Computed values

Compound & Space group & System & Theory & Remark & Result \\
\hline
InAl2Sb3 & Pm & neutral Sb-on-In antisite (site 2 of 2), 48-atom cell & HSE06 & - & calculated HOMO-LUMO energy gap ΔE_HL 0.568 eV \\
HfSn4S3Se7 & P3m1 & Fe substituting for Sn (site 3 of 4), 1 in 12 & r2SCANh & - & calculated HOMO-LUMO energy gap ΔE_HL 0.000 eV; total magnetic moment per cell 2 μB; maximum site-projected spin moment 2.795 μB \\
AgAuCs2Te2 & P-6m2, no. 187 & Ba replacing Cs, substituted fraction x = 1/8 & HSE06 & - & calculated HOMO-LUMO energy gap ΔE_HL 0.000 eV \\
In5PAs3Sb & C2 & S substituting for As (site 2 of 3), 1 in 9 & r2SCAN & - & calculated HOMO-LUMO energy gap ΔE_HL 0.000 eV \\
CsAgPbF6 & P312 & Ga substituting for Pb, 16.7% Ga & r2SCAN & - & calculated HOMO-LUMO energy gap ΔE_HL 0.000 eV \\
Al2MoN4W & P3m1, no. 156 & C replacing N (next to 4 Al), substituted fraction x = 1/16 & r2SCAN & - & calculated HOMO-LUMO energy gap ΔE_HL 0.000 eV \\
BiCuSe2 & Pnma, no. 62 & Mg replacing Cu, 25% Mg doping & PBEsol & - & calculated HOMO-LUMO energy gap ΔE_HL 0.000 eV \\
InSbSe3 & - & Pb replacing In in a sheet, 25% Pb doping & HSE06 & - & calculated HOMO-LUMO energy gap ΔE_HL 0.000 eV \\
GaO8RuSr4 & Cmmm, no. 65 & - & BEEF-vdW & not the ground state & calculated HOMO-LUMO energy gap ΔE_HL 0.523 eV \\
RbPbSbCl6 & P312 & neutral H interstitial, 27-atom cell & DD-RSH-CAM & - & calculated HOMO-LUMO energy gap ΔE_HL 3.300 eV; total magnetic moment per cell 1 μB; maximum site-projected spin moment 0.550 μB \\
GeS2Se2Sn & P21/m, no. 11 & In replacing Sn, substituted fraction x = 1/4 & HSE06 & - & calculated HOMO-LUMO energy gap ΔE_HL 0.000 eV; maximum site-projected spin moment 0.218 μB \\
Br6Cs2HgSn & Fm-3m, no. 225 & In replacing Sn, substituted fraction x = 1/4 & PBEsol & - & calculated HOMO-LUMO energy gap ΔE_HL 0.000 eV \\
Cd3S2Te & P63mc, no. 186 & Ga replacing Cd (next to 1 S and 3 Te), substituted fraction x = 1/18 & LDA & - & calculated HOMO-LUMO energy gap ΔE_HL 0.000 eV \\
RuAl2 & Fddd & Mn substituting for Ru, 25% Mn & ωB97X & doubtful: the moment doesn't fit the electron count, so bands are partly filled on this k-mesh & calculated HOMO-LUMO energy gap ΔE_HL 0.000 eV; total magnetic moment per cell 0.833 μB; maximum site-projected spin moment 2.753 μB \\
BiSb5Se2Te7 & P3m1, no. 156 & neutral antisite Te on the Sb sublattice (site 4 of 5), supercell of 45 atoms & rVV10 & - & calculated HOMO-LUMO energy gap ΔE_HL 0.000 eV \\
C6CoCs2LiN6 & Fm-3m, no. 225 & neutral N monovacancy, supercell of 32 atoms & HSE06 & - & calculated HOMO-LUMO energy gap ΔE_HL 2.106 eV; total magnetic moment per cell 1 μB; maximum site-projected spin moment 0.531 μB \\
PSbSnZn & I212121, no. 24 & Se replacing P, substituted fraction x = 1/8 & r2SCAN & - & calculated HOMO-LUMO energy gap ΔE_HL 0.000 eV \\
SnGe3STe3 & Pm & Sb substituting for Te (next to 6 Ge), 1 in 12 & HSE06 & - & calculated HOMO-LUMO energy gap ΔE_HL 0.000 eV \\
wurtzite indium arsenide & P63mc, no. 186 & Cr replacing In, substituted fraction x = 1/18 & HSE06 & doubtful: the run may have ended in a false, metastable or unconverged electronic or spin state & calculated HOMO-LUMO energy gap ΔE_HL 0.000 eV \\
anti-ReO3 copper(I) nitride & - & Ti replacing Cu, substituted fraction x = 1/24 & HSE06 & doubtful: the moment doesn't fit the electron count, so bands are partly filled on this k-mesh & calculated HOMO-LUMO energy gap ΔE_HL 0.000 eV; total magnetic moment per cell 2 μB; maximum site-projected spin moment 1.081 μB \\
Ac2FeN3 & Immm & Ti substituting for Fe, 1 in 6 & HSE06 & doubtful: the moment doesn't fit the electron count, so bands are partly filled on this k-mesh & calculated HOMO-LUMO energy gap ΔE_HL 0.000 eV; total magnetic moment per cell 3 μB; maximum site-projected spin moment 2.943 μB \\
ordered PbSe0.625Te0.375 & R-3m, no. 166 & neutral antisite Te on the Se sublattice (site 3 of 3), supercell of 48 atoms & HSEsol+SOC & - & calculated HOMO-LUMO energy gap ΔE_HL 0.142 eV \\
CdCu2Se3SnTe & P1, no. 1 & Bi replacing Sn, substituted fraction x = 1/5 & PBEsol & - & calculated HOMO-LUMO energy gap ΔE_HL 0.000 eV \\
AsGaInSb & P1, no. 1 & neutral antisite As on the In sublattice (site 2 of 2), supercell of 32 atoms & GAM & - & calculated HOMO-LUMO energy gap ΔE_HL 0.000 eV \\